DFT results

We ran DFT-PBEsol on the band of the bend of CH bonded to two C and Ru (mixed with the C-C stretch of CH bonded to two C and Ru; the 3rd highest in wavenumber of 6 such; 2 modes per cell) at the reacting site before the step O-Ru(C5H5)(CO)2* + H2O → O-Ru(OH)(CO)2* + CpH (earlier: RuCpEt(CO)2 binds at O-H and loses Et as C2H6) on hydroxylated (101) face of α-cristobalite SiO$_{2}$ with 4.9 OH nm⁻² present as single silanols (1.6 nm² surface cell) (remark: such values missed their lab check in r2SCAN+rVV10) and found that its harmonic wavenumber (intensity-weighted mean) is 1044 cm-1.